Compound, Case, Method, Remark, "Adsorption energy of the intact molecule, negative when bound [eV]"
amorphous SiO2 with 4.1 OH/nm², "tetraisopropoxohafnium adsorbed on a full inhibitor layer of (dimethylamino)trimethylsilane (bound by SiMe3(NMe2) + H* → SiC3H9* + C2H7N; 2.8 per nm²), less one molecule per cell,, slab cell with a surface area of 1.45 nm²", optB88-vdW//r2SCAN+rVV10, not checked against measurements; crowded by its periodic images; one patch of a glass that a learned potential made; the slab has a lower form, -1.28